Computed values

r2SCAN ΔSCF on r2SCAN+rVV10 geometries predicts that an F atom (bonded to C; F-C 1.37 Å) of intact adsorbed hexafluorobutadiene on bare m-HfO2(-111) surface (adsorbed at a surface density of 0.76 × 10¹⁴ per cm²) (remark: its lab check passed, but had no case like this; at best metastable, as a reacted form is lower) has a core-level F 1s binding energy (from the vacuum level of the adsorbate-free surface, calibrated to one measured line) of 691.39 eV.